We ran DFT (PBEsol) on 3C-SiC (under biaxial strain of +2% in the (001) plane, other dimensions fixed) and found that its strain energy per atom is 12.96 meV per atom and its average of the two in-plane principal stresses (tension taken as positive) is 9.715 GPa. When trigonal BiSbS2 (P3m1, no. 156) (+3.6% equibiaxial strain in (0001)) is calculated with PET-OMat-S+D3(BJ) (machine-learned potential), the strain energy per atom is 14.32 meV per atom and the average of the two in-plane principal stresses (tension taken as positive) is 2.391 GPa.